First-principles data

Within r2SCAN molecular dynamics, the recoil ejection of CuH from the surface of H/Cu(111) at a coverage of 6.1 atoms/nm² (kick along the outward normal to the group CuH as a whole with ligands that it shared with its neighbours, which has 9 Cu-Cu, 1 Cu-H and 2 H-Cu bonds to the surface and whose Cu lies 0.94 Å below the highest atom, 0.66 nm² cell at 0 K, one trajectory after a recoil of 5.365 eV, the departing fragment being the kicked atoms with any ligands that hung on them, less any that have broken away) is found to have a normal-component kinetic energy of the leaving fragment at 134.82 fs of 0.51 eV and a normal-component kinetic energy of the leaving fragment at 178.82 fs of 0.32 eV. The recoil ejection of GeCl from the surface of surface formed when 3.1 Cl atoms per nm² are added to clean Ge(100) with p(2×2) dimer buckling (kick along the outward normal to the group GeCl as a whole, which has 3 Ge-Ge bonds to the surface and whose Ge lies 2.03 Å below the highest atom, 1.28 nm² cell at 0 K) was studied in HSE06 on r2SCAN geometries (remark: the same calculation in r2SCAN missed its lab check on differences between elements' cohesive energies), where its E_removal (neutral GeCl to infinite separation, unrelaxed) equals 4.84 eV.